Computed values

When a normal Al-O bond in the near-interface region of Al2O3 on Si(001) (1.8 Å into the amorphous Al2O3 from interface 1, the upper (001) face of Si against Al2O3, total charge 0, reaction: Al-O + H2 → Al-H + H-O) is calculated with HISS (remark: one path at one site in one model; not checked against measurements), the relative energy of the initial state (zero: separated neutral site and H2 gas molecule) is 0.16 eV, the transition-state energy relative to the isolated neutral site and gas-phase H2 is 1.53 eV and the final-state energy relative to the isolated neutral site and gas-phase H2 is 0.97 eV.
We ran LAK on r²SCAN geometries on an O atom (bonded to 1 Ga and 3 Zn; to 1 Ga and 2 Zn without the defect; 2.04 Å from the defect) at interstitial H (charge -1; as a hydroxyl; nearest metals Ga at 2.5 Å, Zn at 2.6 Å, Zn at 2.8 Å, Zn at 2.8 Å and Ga at 3.1 Å) in amorphous Ga-Zn oxide (Ga:Zn = 1:1) (remark: such values missed their lab check; a learned potential made the glass; metals trap two of the electrons; includes a lasting rearrangement of the glass) and found that its C_Q(¹⁷O) is 5.51 MHz.
When a C atom (in C2H6Al; bonded to 3 H and Al; one of 2 alike) of the adsorbed product of the step O-H* + AlMe3 → O-AlMe2* + CH4 on dried amorphous SiO2, with strained, exposed Si and 1.4 free OH per nm² (coverage 0.69 per nm²) is calculated with PBEsol ΔSCF on r²SCAN+rVV10 geometries (remark: its lab check passed, but had no case like this; one small patch, and a learned potential made the glass; the surface is metastable, as it has a lower form; the product may have lower forms), the BE(C 1s) relative to E_vac of the surface prior to adsorption (single-line experimental calibration) is 288.73 eV.
When the ligand transfer F* + CH3COOH → CH3COO* + HF, which hands CH3COO to a top Hf atom (originally bonded to 6 F) on HfF4(100) facet (1.52 nm² cell) is calculated with r²SCAN+rVV10, the oxygen-hafnium distance in the transition-state geometry, for the bond that forms is 2.16 Å, the hydrogen-fluorine distance in the transition-state geometry, for the bond that forms is 1.06 Å, the hydrogen-oxygen distance in the transition-state geometry, for the bond that breaks is 1.32 Å, the fluorine-hafnium distance in the transition-state geometry, for the bond that breaks is 2.13 Å and the lower-bound estimate of the imaginary harmonic frequency at the transition state is 328 cm⁻¹.
We ran r²SCAN ΔSCF on r²SCAN+rVV10 geometries on a Cl atom (bonded to 3 Co of the surface) of adsorbed atomic Cl on adsorbate-free Co (0001) facet (coverage 1.19 per nm²) and found that its Cl 2p3/2 core-level binding energy (CLBE, Fermi-level reference, aligned to one measured peak) is 198.67 eV.
We ran HSE06 on Hf_Ga-V_Ga in beta-Ga2O3 (#12) (on the Ga site with 4 O neighbours at a mean 1.84 Å and the Ga site with 4 O neighbours at a mean 1.84 Å, net spin 2 μB at charge 0 and 1 μB at charge -1) (remark: it has rearranged away from the named sites; one charge is never the lowest (negative U); the carrier changes its orbital on the way; from an extrapolated curve; such barriers missed their lab check, and real ones can be far lower) and found that its classical electron capture barrier at charge 0 from the configuration coordinate diagram is 0.18 eV.
When HfB2 (#191) (AlB2-type structure, in shear on (0001) along [2-1-10], other stresses relaxed) is calculated with PBEsol (remark: the same calculation in r2SCAN missed its lab check), the theoretical strength in shear τth (first local maximum of the Cauchy stress) is 45.1 GPa.
We ran r²SCAN+rVV10 on non-polar orthorhombic HfO2 (space group Pbcn) doped with 6.25 cat.% Y and charge-balanced by oxygen vacancies on 1.56% of oxygen sites (clamped to the polar phase's (001) plane at -3% biaxial strain, in its own lowest orientation, one quasi-random Hf30Y2O63 cell) and found that its effective coordination number of Y is 5.4, its average bond length of Y is 2.211 Å, its effective coordination number of Hf is 5.7, its average bond length of Hf is 2.064 Å, its effective coordination number of O is 2.9 and its average bond length of O is 2.070 Å.
When a surface O atom (bonded to H and 2 Zn; accepting an H bond from O; 0.1 Å above the adsorbate-free surface's top heavy atom) beside reacted iPrOH (split into C3H7O (on Zn) and H (on O)) on hydroxylated (0001) slab of wurtzite ZnO (bridging OH: 5.6 nm⁻²) (coverage 0.92 per nm²) is calculated with r²SCAN+rVV10 (remark: the slab has an unscreened polarization field; other products may be lower), the O–H bond length is 0.96 Å, the O-Zn bond length (min) is 2.07 Å, the d_max(O–Zn) is 2.11 Å and the H···A hydrogen-bond length (accepted from O) is 1.76 Å.
We ran r²SCAN+rVV10 on the band of the bend of CH bonded to two C and Ir (mixed with the C-C stretch of CH bonded to two C and Ir; the 4th highest in wavenumber of 6 such; one mode per cell) at the reacting site after the step RuCp2 → Ru(C5H5)* + C5H5* on Ir(111) + 1/4 ML O (fcc hollows, 2×2) (1.0 nm² cell) (remark: the product may have lower forms) and found that its contribution of the assigned motion to the band is 79 %.
We ran optB88-vdW//rev-vdW-DF2 on HCHO(ads) on Rh(111) (1.9 CH3C5H4/nm² preadsorbed) (1.57 nm² cell) (remark: the same calculation in rev-vdW-DF2 missed its lab check on clean surfaces) and found that its adsorption energy (negative values indicate binding) is -1.11 eV.
When MoF6 on clean Pd(111) (coverage 0.95 per nm², intact) is calculated with rev-vdW-DF2 (remark: the same calculation in r2SCAN+rVV10 missed its lab check), the E_ads (negative for stable adsorption) is -0.66 eV.
When vacancy-assisted rhodium migration in TiRu (#221) (starting from Rh on Ti's site and a vacancy of Ti, whose lowest pair has Rh moved to Ru's site) is calculated with PBEsol on r²SCAN geometries (remark: the same calculation in r2SCAN missed its lab check; an upper bound), the diffusion activation energy at constant vacancy concentration is 2.62 eV.
We ran transition-state theory with Eckart tunneling on PBE0-D3(BJ)//ωB97X-D3(BJ) on the gas-phase protolysis Cu(dmap)2 + CH3OH → Cu(CH3O)(dmap) + Hdmap (Hdmap: 1-dimethylamino-2-propanol, dmap: 1-dimethylamino-2-propoxide) (remark: the same calculation in ωB97M-V missed its lab check on rates; in ωB97M-V at 300 °C it's limited by the products' separation, so only an upper bound; overstated, as the saddle lies below the reactants) and found that its log10(k∞/cm³ molecule⁻¹ s⁻¹) at 100 °C is -18.7, its log10(k∞/cm³ molecule⁻¹ s⁻¹) at 200 °C is -16.2, its log10(k∞/cm³ molecule⁻¹ s⁻¹) at 300 °C is -14.9 and its log10(k∞/cm³ molecule⁻¹ s⁻¹) at 400 °C is -14.7.
When monoclinic (P21/c) HfO2 with Ba on 3.12% of the cation sites and Ta on 6.25% of the cation sites (stress-free, one quasi-random Hf29Ta2BaO64 cell) is calculated with r2SCAN (remark: not checked against measurements), the smallest of the three pseudocubic lattice parameters is 5.134 Å, the intermediate edge length of the pseudocubic cell is 5.199 Å and the longest pseudocubic lattice parameter is 5.300 Å.
When Bi_Si in Si2CN4 (#41) (with the pure elements as reservoirs) is calculated with r²SCAN with HSE06 band edges (remark: not converged with the cell's size; not checked against measurements), the defect formation energy at mid-gap is 5.02 eV and the preferred defect charge q with the electron chemical potential at mid-gap is -1 e.
When a Si dangling bond (backed by two N and one O) with added F (charge 0; 3.2 Å into the amorphous Si2N2O from the interface; nearest its centre are F at 0.8 Å, Si at 0.8 Å and O at 1.9 Å) in a stack of Si2N2O on Si(001) is calculated with PBEsol on HSE06 geometries (remark: atoms' shifts narrowly missed their lab check; one small model of the interface), the defect-induced initial-state Si 2p CLS of a single atom at 0.8 Å from the centre of the defect is 0.88 eV, the defect-induced initial-state O 1s CLS of a single atom at 1.9 Å from the centre of the defect is 0.07 eV, the defect-induced initial-state N 1s binding-energy shift for one atom 2.1 Å from the defect center (lower-valued of 2 site types at that distance) is 0.12 eV, the defect-induced N 1s core-level binding energy shift (initial-state approximation, single atom at 2.1 Å from the defect centre, higher-valued of 2 groups there) is 0.18 eV, the defect-induced initial-state O 1s CLS of a single atom at 2.7 Å from the centre of the defect is -0.03 eV and the defect-induced initial-state Si 2p CLS of a single atom at 2.7 Å from the centre of the defect is 0.06 eV.
We ran r²SCAN+rVV10 + transition-state theory with a kT/h prefactor on a Si dangling bond back-bonded to three Si atoms near the HfO2/Si(001) interface (0.6 Å into the Si from interface 1, the upper (001) face of Si against HfO2, total charge 0, reaction: Si• + HCl → Si-Cl + H) (remark: one path at one site in one model; the bonds that change differ from those named; the released atom ends up bonded, not free; more than one step, with one saddle converged; not checked against measurements) and found that its log10 k_−1 (k_−1 in s⁻¹, reverse step, ZPE-corrected) at 125 °C is -3.6 and its log10 k_−1 (k_−1 in s⁻¹, reverse step, ZPE-corrected) at 400 °C is 3.4.
When an O atom (bonded to 1 Ga and 2 Zn; 3.38 Å from the defect) at an O vacancy (charge 0; the missing O was bonded to 3 Ga; nearest metals Ga at 1.4 Å, Ga at 1.7 Å, Ga at 2.4 Å, Zn at 3.4 Å and Zn at 3.7 Å) in a-Ga-Zn-O (cation ratio Ga:Zn = 1:2) is calculated with r2SCAN (remark: such values missed their lab check; a learned potential made the glass; includes a lasting rearrangement of the glass), the C_Q(¹⁷O) is 4.88 MHz and the ηQ is 0.31.
We ran binary-encounter-Bethe (BEB) theory on G0W0 levels//ωB97X-D3(BJ) on gaseous SbOCl2 (name: dichlorooxoantimony) (remark: not checked against measurements) and found that its E(σ_max) for electron-impact ionization is 70 eV.
We ran LAK on r²SCAN geometries on an O atom (bonded to 3 In at 2.07 to 2.11 Å) (the lower in coupling of 2 such) in amorphous In2O3 (defect-free, quenched sample 7) (remark: such values missed their lab check; a learned potential made the glass) and found that its C_Q(¹⁷O) is 4.29 MHz.
When Ge(100)-(2×1), with one Cl on each dimer atom, after replacing 6.3 Cl per nm² by F (1.28 nm² cell) is calculated with r²SCAN+rVV10 (remark: this method missed its lab check on level shifts), the shift of the vacuum level from the unmodified surface, relative to the potential deep in the slab is 0.82 eV.
When gaseous SiH3(NCO) (name: (isocyanato)silane) is calculated with binary-encounter-Bethe (BEB) theory on G0W0 levels//ωB97X-D3(BJ) (remark: not checked against measurements), the electron collisional ionisation rate coefficient in a Maxwellian plasma with kT_e = 2 eV is 1.1e-16 m³/s, the electron collisional ionisation rate coefficient in a Maxwellian plasma with kT_e = 3 eV is 1.1e-15 m³/s, the electron collisional ionisation rate coefficient in a Maxwellian plasma with kT_e = 5 eV is 9e-15 m³/s and the electron collisional ionisation rate coefficient in a Maxwellian plasma with kT_e = 10 eV is 5.3e-14 m³/s.
We ran r²SCAN+rVV10//rev-vdW-DF2 on the splitting of surface-bound HCOOH into surface-bound COOH and one hydrogen adatom on ruthenium (0001) precovered with methylcyclopentadienyl at an areal density of 1.9 nm⁻² (1.59 nm² cell) (remark: not checked against measurements) and found that its surface reaction energy ΔE, each adsorbate in its own cell is -1.13 eV.
When Ni_La in hexagonal La2O3 (net spin 6 μB at charge +3 and 5 μB at charge +2) is calculated with HISS (remark: the same atoms are lower as another defect; the spin is unsure; the host also self-traps holes; such values missed their lab check), the vertical optical transition energy for hole ionization at q = +3 is 2.24 eV.
We ran r²SCAN+rVV10 on the reaction N-H* + SiBr4 → N-SiBr3* + HBr (first ligand exchange) on (0001) surface of β-Si3N4 covered with NH2 (6.0 nm⁻²) and NH (6.0 nm⁻²) (1.50 nm² cell) (remark: this method missed its lab check on barriers; includes a rearrangement after desorption) and found that its overall kinetic barrier (largest E_later − E_earlier over all pairs of states, counting desorption) is 0.34 eV.
We ran r²SCAN+rVV10 on a lone rhenium adatom on monolayer MoS2 (remark: the adatom is metastable, as it's lower once it enters or rearranges the surface) and found that its nearest-neighbour distance to S at the preferred adsorption site is 2.26 Å, its height above the topmost atom of the clean surface at the most stable adsorption site is -0.08 Å and its abs(ms) of the adatom from Hirshfeld partitioning, lowest-energy adsorption site is 0.31 μ_B.
When a Zn atom (neighbours O at 1.99, 1.99 and 2.02 Å; H at 1.66 Å; nearest metal Zn at 2.66 Å; 1.66 Å from the defect) at an O vacancy holding one H (charge -1; as H on metal; the missing O was bonded to 2 Ga and 1 Zn; nearest metals Ga at 1.5 Å, Ga at 1.7 Å, Zn at 2.1 Å, Zn at 3.2 Å and Zn at 3.4 Å) in amorphous In-Ga-Zn oxide (In:Ga:Zn = 1:1:2) is calculated with r²SCAN ΔSCF (remark: not checked against measurements; a learned potential made the glass; metals trap two of the electrons, and in HSE06 such forms are almost never as stable as charge +1; without the cell's charged background, about 0.2 eV higher per unit of positive charge), the Zn 2p XPS binding energy shift vs. the mean over Zn atoms in the defect-free film is 0.13 eV.
We ran r2SCAN on a Zn atom (bonded to 5 O; to 6 O without the defect; 2.38 Å from the defect) at an O vacancy (charge +2; the missing O was bonded to 2 In and 2 Zn; nearest metals Zn at 2.1 Å, In at 2.3 Å, In at 2.3 Å, Zn at 2.4 Å and Zn at 3.5 Å) in a-InGaZnO (In:Ga:Zn = 2:1:3) (remark: such values missed their lab check; a learned potential made the glass) and found that its QCC C_Q for Zn-67 is -22.1 MHz and its ηQ is 0.09.
When F_O-F_O in rutile TiO2 (#136) (charge +1, spin 1/2, about C1 symmetry, nucleus: F with 3 Ti at 2.12 to 2.14 Å, part of the defect, 4.06 Å from the atom with the most spin) is calculated with HSE06 (remark: this charge is never the stable one; in a test radical the isotropic part was over 25% off the all-electron value), the principal value of A(¹⁹F) with the smallest magnitude is -0.82 MHz, the principal fluorine-19 hyperfine coupling of intermediate magnitude is -0.85 MHz, the principal value of A(¹⁹F) with the largest magnitude is 1.65 MHz and the core-polarization contribution to the isotropic ¹⁹F hyperfine constant is 0.04 MHz.
We ran transition-state theory on HSE06-D3(BJ)//r²SCAN+rVV10 on the etch step (*Ge)(*Si)SiCl2 + HCl(g) → (*Ge)SiCl3 + *SiH (HCl breaking the Si-Si back bond; once the site has reacted with 1 HCl) on Si0.5Ge0.5(100)-(2×1), with one Cl on each dimer atom (1.22 nm² cell) (remark: r2SCAN+rVV10 missed its lab check on barriers; includes the strain of a crowded layer; one random arrangement of the alloy; other bonds change too) and found that its log10 of the forward rate per vacant site (s⁻¹) from the gas at a reactant partial pressure of 1 Torr and 25 °C is -24.6, its log10 of the forward rate per vacant site (s⁻¹) from the gas at a reactant partial pressure of 1 Torr and 250 °C is -13.0, its log10 of the forward rate per vacant site (s⁻¹) from the gas at a reactant partial pressure of 1 Torr and 600 °C is -6.6, its common logarithm of the rate coefficient in s⁻¹ for crossing the barrier from the adsorbed state at 25 °C is -18.8 and its common logarithm of the rate coefficient in s⁻¹ for crossing the barrier from the adsorbed state at 250 °C is -6.2.
We ran LDA on Gd-doped wurtzite GaN with Gd on 33.3% of cation sites ((0001) film at -1% biaxial strain, one quasi-random Ga32Gd16N48 cell, uniform polarization reversal through the layered hexagonal structure) (remark: the same calculation in r2SCAN+rVV10 missed its lab check; real films switch at far lower fields) and found that its intrinsic switching field from the maximum slope of the energy path, forward is 32.8 MV/cm and its intrinsic coercive field from the maximum slope of the switching path, backward is 35.0 MV/cm.